First-principles data

| Crystal | Theory | Result |
|---|---|---|
| R-3m SrZrN2(10-14) on R3m InSe(0001) | r2SCAN+rVV10 | interface dipole potential step ΔV -0.97 eV |
| Ni<sub>2</sub>Ge(101)/CuRhO<sub>2</sub>(10-14) interface | r2SCAN+rVV10 | interface dipole potential step ΔV -0.97 eV |
| tetragonal BaTiO<sub>3</sub>(110)/CdTe(110) interface | r2SCAN+rVV10 | interface dipole potential step ΔV -0.57 eV |
| Ni<sub>3</sub>S<sub>2</sub>(10-11)/KMgH<sub>3</sub>(100) interface | r2SCAN+rVV10 | interface dipole potential step ΔV 1.39 eV |
| InSe on PdSe2 | r2SCAN+rVV10 | potential step due to the interface dipole -0.05 eV |
| Ni(110)/Sc<sub>4</sub>C<sub>3</sub>(110) interface | r2SCAN+rVV10 | interface dipole potential step ΔV 1.37 eV |
| Im-3m Ra(100) on I-42d SiO2(100) | r2SCAN+rVV10 | interface dipole potential step ΔV -0.87 eV |
| Ni<sub>3</sub>Sn<sub>4</sub>(100)/Sr<sub>2</sub>Ge(001) interface | r2SCAN+rVV10 | interface dipole potential step ΔV 2.00 eV |
| Cu<sub>2</sub>ZnGeTe<sub>4</sub>(001)/Sb<sub>2</sub>Se<sub>3</sub>(100) interface | r2SCAN+rVV10 | interface dipole potential step ΔV 0.76 eV |
| Si<sub>3</sub>Ge(112) [diamond structure (110)]/PbSe(110) interface | r2SCAN+rVV10 | interface dipole potential step ΔV 0.74 eV |
| hexagonal CdS(10-10)/InN(0001)A interface | r2SCAN+rVV10 | interface dipole potential step ΔV -0.14 eV |
| bilayer with PtSeS on top of BiOBr | r2SCAN+rVV10 | potential step due to the interface dipole 0.098 eV |
| Cu<sub>6</sub>Sn<sub>5</sub>(110)/Ga<sub>2</sub>Te<sub>5</sub>(101) interface | r2SCAN+rVV10 | interface dipole potential step ΔV -0.22 eV |
| P3121 IrGe4(0001) on C2/m HgCdO2(100) | r2SCAN+rVV10 | interface dipole potential step ΔV -0.39 eV |
| Fe(111)/Si(111) interface | r2SCAN+rVV10 | interface dipole potential step ΔV -0.41 eV |
| GaAsO<sub>4</sub>(0001)/Nd<sub>2</sub>O<sub>3</sub>(0001) interface | r2SCAN+rVV10 | interface dipole potential step ΔV 0.75 eV |